{"formula": "Ga2Ag2SO3", "sg": "C2", "xc": "SevenNet-l3i5 (machine-learned potential)", "remark": "doubtful: the cell and its end members may not have kept one structure", "ΔH_mix relative to AgGaS2 (I-42d) and AgGaO2 (I-42d) [meV atom⁻¹]": 15.52}